Simulation summary

| compound | case | theory | remark | result |
|---|---|---|---|---|
| amorphous In-Ga-Zn oxide (In:Ga:Zn = 10:1:1) | O atom (of a hydroxyl; neighbours In at 2.20 Å (which has 4 O), Zn at 2.30 Å (5 O), In at 2.37 Å (6 O); H at 0.976 Å; 0.98 Å from the defect) at interstitial H (charge -1; as a hydroxyl; nearest metals Ga at 2.7 Å, Zn at 2.7 Å, In at 2.8 Å, In at 3.0 Å and In at 3.2 Å) | r2SCAN | such values missed their lab check; a learned potential made the glass; it may ionize in a larger cell; metals trap two of the electrons, and in HSE06 such forms are almost never as stable as charge +1; includes a lasting rearrangement of the glass | quadrupole coupling C_Q of ¹⁷O -5.83 MHz; field-gradient asymmetry η 0.45 |
| a regular Si-O bond near the interface of nitrided SiO2 on Si(001) | 0.9 Å into the amorphous SiO2 from interface 1, total charge 0, reaction: among the atoms of Si-O + HF, a step that breaks F-H and forms Si-F and O-H | RPBE | one path at one site in one model; not checked against measurements | energy of the initial state relative to the neutral site alone and HF in the gas 0.05 eV; energy of the final state relative to the neutral site alone and HF in the gas 1.31 eV |
| gas-phase abstraction Rh(MeCp)(chd) + OH → Rh(cyclo[C(CH2)CHCHCHCH])(chd) + H2O | chd: 1,3-cyclohexadiene | PW6B95-D3(BJ)//ωB97X-D3(BJ) | the same calculation in ωB97M-V missed its lab check on transition metals' reaction enthalpies | reaction enthalpy at 298 K -113.3 kJ/mol |
| breaking of the Si-O bond of Si(OH)3-OH with HF as the aqueous etchant | 4 additional explicit water molecules, 1 M etchant, associative mechanism | ωB97M-V/SMD//B3LYP-D4 | this method missed its lab check | Gibbs energy barrier at 25 °C (largest rise from the reactants or any minimum reached first) 60.4 kJ/mol; log10 of the Eyring rate per bond in s⁻¹ (25 °C, 1 mol/L of etchant) 2.2; log10 of the second-order Eyring rate constant per bond in L mol⁻¹ s⁻¹ (25 °C, dilute limit) 2.2 |
| low-cristobalite SiO2 (101) facet terminated by single silanols at 4.9/nm² | surface O atom (bonded to H and Si, and to Mg of the adsorbate; level with the adsorbate-free surface's top heavy atom) beside the adsorbed product of the step O-Mg(EtCp)* + O3 → O-Mg(EtCpO3)* (earlier: Mg(EtCp)2 binds at O-H and loses EtCp as EtCpH), adsorbed at an areal density of 0.61/nm² | PBEsol ΔSCF on r²SCAN+rVV10 geometries | its lab check passed, but had no case like this; the product may have lower forms | core-level O 1s binding energy (from the vacuum level of the adsorbate-free surface, calibrated to one measured line) 539.69 eV; core-level O 1s binding-energy shift (relative to the substrate's own line) 1.75 eV |
| O vacancy with added H near the amorphous SiO2/amorphous InGaZnO4 interface | 5.6 Å from interface 2 on the amorphous SiO2 side | HISS | one site in one model; the passivant doesn't stay bonded at the defect; not checked against measurements | passivation reaction energy (negative if exothermic) exchanging atoms with H2 molecules (Fermi level at mid-gap of amorphous InGaZnO4) -0.21 eV |
| 3C-SiC | (P_Si–B_Si) defect complex, 3C polytype, charge 0, Cs symmetry, local vibrational mode: the 3rd highest of 4, in a phonon gap | PBEsol at r²SCAN's lattice | its lab check passed, but had no case like this | harmonic wavenumber 707 cm-1 |
| wurtzite GaN alloyed with In at 8.33% of the cation sites | (0001)-oriented film at -1% biaxial strain, single Ga44In4N48 special quasirandom structure, lowest unconstrained polarization-switching path found for 48 formula units | HSE06 on r²SCAN+rVV10 geometries | - | theoretical band gap (at the transition state) 2.9 eV |
| unsupported 6-cation-layer HfO2 (001) slab cleaved from the antipolar Pbca phase | hkl in the 10.0 × 5.2 × 5.0 Å cell setting, 2 H2O/52 Å² adsorbed on each face | r²SCAN+rVV10 | not checked against measurements; the bare film is only metastable; sensitive to the arrangement of H | change in ionisation energy from the bare film (from the bulk band edge, mean of both faces) -0.56 eV |
| single Rh adatom at a close-packed step on vicinal Al(100) | - | r²SCAN+rVV10 | this method missed its lab check on barriers; the adatom is metastable, as it's lower once it enters or rearranges the surface | hopping barrier along the step's foot 0.718 eV; barrier for descending the step by a hop, from its upper edge 0.231 eV; barrier for descending the step by exchange, from its upper edge 0.003 eV |
| amorphous In-Ga-Zn oxide (In:Ga:Zn = 2:3:1) | Zn atom (bonded to 5 O; 2.75 Å from the defect) at interstitial H (charge +1; as a hydroxyl; nearest metals Ga at 2.6 Å, Ga at 2.6 Å, In at 2.7 Å, Zn at 2.8 Å and Ga at 2.8 Å) | LAK on r²SCAN geometries | such values missed their lab check; a learned potential made the glass; includes a lasting rearrangement of the glass | quadrupole coupling C_Q of ⁶⁷Zn -15.7 MHz |
| HCl-mediated In–N bond scission in the InN model cluster InF2(H2O)-NHIn(OH)2(H2O) in water | extra explicit H2O: 3, etchant: 1 mol/L, preassociated, pathway: metal binds incoming ligand first | r²SCAN-D4/SMD//B3LYP-D4 | this method missed its lab check; the metal has fewer neighbors than in many solids, so may react far more easily than its film; the metal may hold too few waters; ωB97M-V's barriers on metals are below measured ones; forms with a further bridge, which can be much lower, were left out | Gibbs energy barrier at 25 °C (largest rise from the reactants or any minimum reached first) 68.4 kJ/mol; log10 of the Eyring rate per bond in s⁻¹ (25 °C, 1 mol/L of preassociated etchant) 0.8 |
| initially bare amorphous-phase Al2O3 with 9.9 × 10¹⁴ S atoms/cm² incorporated in place of O | reaction O(surface) + 1/2 S2(g) → S(surface) + 1/2 O2(g), A = 1.11 nm² per surface cell | HSE06//r²SCAN+rVV10 | not checked against measurements; a rebuilt layer, which a real surface needn't reach; one patch of a glass that a learned potential made; the slab may be too thin | mean reaction energy (from zero up to this coverage) 2.33 eV |
| rearranged NH2/NH-functionalized a-Si3N4 surface | one impact of a neutral 25 eV He atom, along the normal, aimed 0.1 Å from the highest Si atom, closest distance of the line 0.60 Å to H 0.7 Å above the top and 0.66 Å to N at the top, with the slab at 0 K, depths taken from the host's highest atom, positive beneath, negative above | r²SCAN molecular dynamics | one trajectory, not a mean; a learned potential made the glass | kinetic energy of the slab (at 10.8 fs) 6.22 eV; kinetic energy of the slab (at 13.3 fs) 6.20 eV; kinetic energy of the slab (at 23.3 fs) 6.57 eV; kinetic energy of the slab (at 32.9 fs) 4.71 eV; kinetic energy of the slab (at 44.9 fs) 3.34 eV; kinetic energy of the slab (at 54.5 fs) 4.83 eV |
| antipolar orthorhombic Pbca HfO2 with an yttrium cation fraction of 6.25% and a compensating oxygen-vacancy concentration of 1.56% of O sites | Hf30Y2O63 SQS supercell, one configuration, matched to the polar phase's (111) plane at -1% biaxial strain, own lowest-energy orientation | r²SCAN+rVV10 | - | effective coordination number of Y 6.9; mean bond length of Y 2.274 Å; effective coordination number of Hf 6.7; mean bond length of Hf 2.121 Å; effective coordination number of O 3.4; mean bond length of O 2.126 Å |
| a shorted capacitor of polar (Pca21) Hf0.5Zr0.5O2 (001) between Ta-ended TaN(111) electrodes | 8 cation planes thick, ordered alloy, rock-salt TaN strained to fit the film, abrupt single-domain model, polarization counted from cubic fluorite | r²SCAN+rVV10 | not checked against measurements; an electrode reconstructed | out-of-plane electric field in the film (negative if it opposes the polarization) 4.7 MV/cm |